DFT results

With r²SCAN on r²SCAN+rVV10 geometries, we obtain for a Si atom (in C6H16NSi; bonded to 2 H and N, and to O of the surface) of reacted SiH3(NiPr2) (split into C6H16NSi (on O) and H (on Si)) on dried amorphous SiO2, with strained, exposed Si and 1.4 free OH per nm² (coverage 0.69 per nm²) (remark: one small patch, and a learned potential made the glass; the surface is metastable, as it has a lower form; other products may be lower) a Bader atomic charge q(Si) in the electronic ground state of 2.91 e, a Q_Bader of Si (final state, incl. core-hole charge) of 2.53 e and a core-hole-induced increase in the adsorbate's Bader electron count (overestimates CT) of 0.22.